Q: What does r2SCAN+rVV10 give for AsTeCl (R3m)?
A: The E_form is -0.40 eV/atom.

Task: estimate the DFT (r2SCAN) result for AuAl5Si4 (Pmma).
Answer: calculated density 3.80 g/cm3, ΔE vs. competing phases 143 meV atom⁻¹, E_coh 4.01 eV/atom and DOS at EF 0.24 per eV per atom

Q: What does DFT (r2SCAN) give for La10ThCoNiSb11 (P1)?
A: The calculated density is 6.56 g/cm3, the ΔE vs. competing phases is 68 meV atom⁻¹, the E_coh is 4.77 eV/atom and the DOS at EF is 0.18 per eV per atom.

Task: estimate the DFT (r2SCAN) result for V8WGe (R-3m) (no spin).
Answer: E_form -0.14 eV/atom

Q: What does DFT (r2SCAN) give for ScAl3O6 (Pna21)?
A: The calculated density is 3.75 g/cm3, the ΔE vs. competing phases is 52 meV atom⁻¹ and the E_coh is 6.58 eV/atom.

Task: estimate the r2SCAN+U result for SrTi3O4 (C2/m).
Answer: volume 13.3 Å³ per atom

Task: estimate the r2SCAN+rVV10 result for BiZn2Mn2GaTe4 (Imm2).
Answer: bulk modulus B 46 GPa

Q: What does the RPA on formation and cohesion (on r2SCAN's orbitals) give for Ti8C2N3 (C2/m)?
A: The cohesive energy E_coh from ACFDT-RPA is 6.23 eV/atom.

Q: What does r2SCAN+rVV10 give for InSn3Sb (Imma)?
A: The total magnetic moment per atom is 0.00 Bohr magnetons per atom.

Q: What does DFT (r2SCAN) give for MgSn2As2 (R-3m)?
A: The volume is 24.1 Å³ per atom.

Q: What does DFT (r2SCAN) give for LaFeGa5Ge (P4mm)?
A: The calculated density is 6.85 g/cm3, the ΔE vs. competing phases is 52 meV atom⁻¹, the E_coh is 3.67 eV/atom and the DOS at EF is 0.36 per eV per atom.

Task: estimate the DFT (r2SCAN) result for the (110) surface plane of Mn3Ni4Ge (P4/mmm).
Answer: surface energy γ 1.87 J/m^2

Task: estimate the r2SCAN+U result for FeMoO3 (R-3).
Answer: maximum local magnetic moment 3.82 Bohr magnetons, volume magnetization μ0M 0.40 T and min(E_non-FM) − EFM -179 meV per magnetic atom

Task: estimate the DFT (r2SCAN) result for CoZnB (P-1).
Answer: E_form -0.16 eV/atom

Task: estimate the DFT (r2SCAN) result for LuTi3Nb2Mn12 (Cm).
Answer: bulk modulus B 74 GPa

Q: What does DFT (PBEsol) give for LiTa12O12 (P4/mmm)?
A: The bulk modulus B is 277 GPa.